{"formula": "Ir", "sg": "Fm-3m, no. 225", "case": "rhenium replacing iridium at the 60-degree (1/2)⟨110⟩ dislocation, slip vector 1/2⟨110⟩ on (111), line sense along ⟨110⟩, one defect per 8.1 Å of dislocation length", "xc": "DFT-PBEsol", "remark": "the same calculation in r2SCAN missed its lab check in other metals", "dislocation binding energy E_b (E_b > 0 means attraction) [eV]": 0.23}
{"formula": "GaAs", "sg": "F-43m, no. 216", "case": "Ti_Ga at the As-core Lomer edge dislocation, Burgers vector 1/2⟨110⟩, line along ⟨110⟩, glide plane (001), core structure: 5/7 ring, one defect per 16.0 Å of line", "xc": "HSE06 on r2SCAN geometries", "remark": "the same calculation in r2SCAN missed its lab check in Si; may be much too strong, as the cell's other dislocations add to the shear; the crystal between the cell's cores is strongly sheared", "defect–dislocation interaction energy at defect charge q = 0, with attraction counted as positive [eV]": 0.48}